{"compound": "HfMoNb2", "space_group": "No. 123", "system": "+1.5% shear strain between [001] and [100]", "method": "HSE06", "theoretical E_gap [eV]": 0.00}
{"compound": "LuOPZn", "space_group": "No. 166", "method": "r2SCAN+D3(BJ)", "theoretical E_gap [eV]": 1.34}
{"compound": "CdSnTe4Zn2", "space_group": "No. 82", "system": "+1.5% uniaxial strain along [001]", "method": "HSE06", "theoretical E_gap [eV]": 0.94}
{"compound": "Ag2CaGa4", "space_group": "No. 139", "method": "PBEsol", "theoretical E_gap [eV]": 0.00}